{"compound": "(100) orthorhombic IrPdSi2 surface", "space_group": "Pmn21, orthorhombic", "system": "film 3.5 angstroms in thickness", "method": "r2SCAN meta-GGA", "DOS within ~0.4 eV of EF [states/eV per atom]": 0.557}
{"compound": "monoclinic Al3P2As", "space_group": "Cm, monoclinic", "method": "LAK", "reciprocal of the direction-averaged inverse hole effective mass [m_e]": 0.437}
{"compound": "(010) monoclinic In3AlGaP5 surface", "space_group": "Cm, monoclinic", "system": "film 6.0 angstroms in thickness", "method": "DFT (PBEsol)", "E_surf [J/m²]": 0.82}
{"compound": "tetragonal Ta2Mo2CN", "space_group": "I-4m2, tetragonal", "method": "DFT (PBEsol)", "single-crystal elastic constant C33 [GPa]": 434.1, "single-crystal elastic constant C44 [GPa]": 137.2, "Poisson's ratio (Voigt–Reuss–Hill average)": 0.264, "longitudinal sound speed in the polycrystalline material [km/s]": 6.225, "isotropic aggregate VS [km/s]": 3.525, "Debye temperature from elastic constants [K]": 502.1}
{"compound": "orthorhombic PtPd5Si3", "space_group": "Amm2, orthorhombic", "system": "point defect Pd_Si^{0} (next to 8 Pd and 1 Pt), 36-atom supercell, elemental reference states", "method": "PET-OMAD-S (machine-learned potential)", "defect formation energy [eV]": 2.53}
{"compound": "rhombohedral NbSSe", "space_group": "R3m, rhombohedral", "system": "two-dimensional crystal, 2 layers thick", "method": "PBE+D3(BJ)", "remark": "doubtful", "vacuum work function [eV]": 5.87}
{"compound": "trigonal Ga2AlPAs2", "space_group": "P3m1, trigonal", "method": "DFT-LDA", "reciprocal of the direction-averaged inverse hole effective mass [m_e]": 0.148}
{"compound": "BaLiAgGeSe4", "space_group": "I-4", "method": "DFT (PBE)", "remark": "doubtful: it includes the strain energy of another functional's geometry", "mixing energy relative to BaAg2GeSe4 and BaLi2GeSe4 in the I222 structure [meV per atom]": 5.121}
{"compound": "cubic ScAl3N4", "space_group": "Pm-3m, cubic", "method": "DFT-LDA", "bulk elastic modulus [GPa]": 250}
{"compound": "trigonal Ta2Se3S", "space_group": "P3m1, trigonal", "system": "point defect Vac_Ta^{0} (next to 6 Se), 24-atom supercell, elemental reference states", "method": "r2SCAN meta-GGA", "remark": "doubtful: it includes the strain energy of another functional's geometry", "defect formation energy [eV]": 3.31}
{"compound": "2H-MoS2", "space_group": "P63/mmc, hexagonal", "system": "point defect Vac_S^{0}, 24-atom cell, S-rich growth conditions", "method": "SevenNet-0+D3(BJ) (machine-learned potential)", "defect formation energy [eV]": 3.15}
{"compound": "tetragonal ZnCdTe2", "space_group": "I-42d, tetragonal", "system": "point defect Vac_Zn^{0}, supercell of 32 atoms", "method": "DFT (PBEsol)", "mean outward relaxation of the nearest neighbours around the defect [angstrom]": -0.189, "displacement d_max of the most displaced host atom [angstrom]": 0.190}
{"compound": "tetragonal Ru2Fe4Co5Ni", "space_group": "I4/mmm, tetragonal", "method": "r2SCAN meta-GGA", "total magnetic moment per atom [Bohr magnetons per atom]": 1.70}
{"compound": "(110) chalcopyrite GaAlP2 surface", "system": "film 7.7 angstroms in thickness", "method": "r2SCAN+D3(BJ)", "valence band maximum below the vacuum level [eV]": 5.81}
{"compound": "trigonal TiSnSi2O8", "space_group": "P3, trigonal", "method": "rigid-ion Morse (force field)", "largest normal-mode wavenumber at the simulation cell's Brillouin-zone center [cm-1]": 1056}
{"compound": "trigonal In3P2As", "space_group": "P3m1, trigonal", "system": "point defect Cd_In (next to 3 As and 1 P), substitution level 1/12", "method": "SCAN", "remark": "doubtful", "net spin magnetisation per cell [μB]": 0.467, "highest spin magnetic moment among all atomic sites [μB]": 0.067}
{"compound": "(11-20) rhombohedral TiTa3C3 surface", "space_group": "R3m, rhombohedral", "system": "film 7.7 angstroms in thickness", "method": "r2SCAN+SOC", "vacuum work function [eV]": 3.83}
{"compound": "monoclinic Si3Ge3N8", "space_group": "Pm, monoclinic", "system": "point defect Vac_N^{0} (site 5 of 8), supercell of 28 atoms", "method": "DFT (PBEsol)", "mean outward relaxation of the nearest neighbours around the defect [angstrom]": -0.104, "displacement d_max of the most displaced host atom [angstrom]": 0.115}
{"compound": "(100) tetragonal LaNiBN surface", "space_group": "P4/nmm, tetragonal", "system": "film 7.4 angstroms in thickness", "method": "DFT-LDA", "avg. NN distance rNN [angstrom]": 1.831, "film thickness measured between the outermost atomic centers [angstrom]": 5.529, "minimum interatomic distance [angstrom]": 1.382}
{"compound": "(110) rocksalt KF surface", "system": "film 20.6 angstroms in thickness", "experiment": "KF (Fm-3m): ionisation energy = 10.44 eV (photoelectric threshold)", "method": "r2SCAN+D3(BJ)-ATM", "valence band maximum below the vacuum level [eV]": 5.93}
{"compound": "monoclinic Sn2S3Se", "space_group": "Pm, monoclinic", "system": "two-dimensional crystal, layer number N = 1", "method": "PBE+D3(BJ)", "avg. NN distance rNN [angstrom]": 2.604, "out-of-plane distance between the outermost atoms [angstrom]": 3.114, "lattice parameter along the a axis [angstrom]": 3.700, "b [angstrom]": 6.399}
{"compound": "(0001) corundum V2O3 surface", "space_group": "R-3c, rhombohedral", "system": "film 4.7 angstroms in thickness", "experiment": "V2O3 (R-3c): work function = 4.9 eV (photoemission spectroscopy)", "method": "PBEsol+U", "vacuum work function [eV]": 2.91}
{"compound": "monoclinic In2GaAl3SbAs5", "space_group": "Cm, monoclinic", "method": "r2SCAN meta-GGA", "V/N [Å³ per atom]": 25.6}
{"compound": "(100) tetragonal Au3In surface", "space_group": "I4/mmm, tetragonal", "system": "film 6.2 angstroms in thickness", "method": "DFT (PBEsol)", "vacuum work function [eV]": 4.74}
{"compound": "L12 FeCu3", "space_group": "Pm-3m, cubic", "method": "DFT (PBEsol)", "remark": "not the ground state", "density [g/cc]": 8.900, "avg. NN distance rNN [angstrom]": 2.533, "lattice parameter along the a axis [angstrom]": 3.583, "average bond length from Cu to its 12 closest atoms [angstrom]": 2.533, "average bond length from Fe to its 12 closest atoms [angstrom]": 2.533}
{"compound": "trigonal Tl2TiF6", "space_group": "P-3m1, trigonal", "method": "DFT (PBE)", "VRH shear modulus G [GPa]": 6.32, "Young's modulus (Voigt–Reuss–Hill average) [GPa]": 17.43, "single-crystal elastic constant C11 [GPa]": 39.27, "single-crystal elastic constant C12 [GPa]": 23.90, "single-crystal elastic constant C13 [GPa]": 15.73, "single-crystal elastic constant C33 [GPa]": 31.98}
{"compound": "orthorhombic RuIrPtNiAl4", "space_group": "Pmmm, orthorhombic", "method": "PET-OMat-S (machine-learned potential)", "VRH shear modulus G [GPa]": 85.02, "Young's modulus (Voigt–Reuss–Hill average) [GPa]": 222.1, "largest normal-mode wavenumber at the simulation cell's Brillouin-zone center [cm-1]": 426.4, "mixing energy relative to RuPt2NiAl4 and RuIr2NiAl4 in the Pmmm structure [meV per atom]": 5.629, "Poisson's ratio (Voigt–Reuss–Hill average)": 0.306, "longitudinal sound speed in the polycrystalline material [km/s]": 5.483}
{"compound": "orthorhombic Y4InN5", "space_group": "Immm, orthorhombic", "method": "PET-OMat-S (machine-learned potential)", "E_f [eV per atom]": -1.37}
{"compound": "tetragonal Zr3N4", "space_group": "I41/amd, tetragonal", "system": "point defect C_N, substitution level 1/16", "method": "r2SCAN+D3(BJ)-ATM", "remark": "doubtful: the cell isn't fully relaxed", "substitutional energy [eV]": 4.18}
{"compound": "(110) orthorhombic HfPtSi surface", "space_group": "Pnma, orthorhombic", "system": "film 8.3 angstroms in thickness", "method": "DFT (PBEsol)", "E_surf [J/m²]": 2.43}
{"compound": "monoclinic GaB3N3As", "space_group": "Cm, monoclinic", "system": "two-dimensional crystal, layer number N = 1", "method": "r2SCAN meta-GGA", "calculated band gap [eV]": 0.70}
{"compound": "(10-10) stage-1 LiC6 surface", "system": "film 14.9 angstroms in thickness", "method": "DFT (PBEsol)", "DOS within ~0.2 eV of EF [states/eV per atom]": 0.250}